First-principles data

- PdZnIn4 (P4/mmm): r2SCAN meta-GGA volume 22.4 Å³ per atom
- Na₃Li₃Zn₂NiO₆ (P31m): r2SCAN meta-GGA lattice constant a 5.683 Å, lattice constant c 5.721 Å, density 3.894 g/cm³, mean distance to the nearest neighbour 2.034 Å
- SiSe₂ (P-3m1): rev-vdW-DF2 mean electron mass 0.30 electron masses
- intermetallic CsSrBi (P4/nmm): PBEsol+D3(BJ) calculated band gap 0.92 eV
- Ba₂Au₃Ge (barium gold germanide) (Imm2): r2SCAN meta-GGA volume 28.7 Å³ per atom
- Ru3Cu2 (R-3m): SevenNet-l3i5 (machine-learned potential) elastic constant C44 32.93 GPa, Poisson's ratio (Hill average) 0.381, longitudinal speed of sound in a polycrystal 5.102 km/s, transverse speed of sound in a polycrystal 2.237 km/s, elastic Debye temperature 315.1 K
- K2HgSiSe4 (I-42m): GGA-PBEsol (remark: without LO-TO splitting) top optical phonon 390 cm⁻¹
- BaCuBiS₃ (barium copper bismuth sulfide) (P2₁/m), -0.75% uniaxial strain along [010]: GGA-PBEsol (remark: doubtful) mean electron mass 0.53 electron masses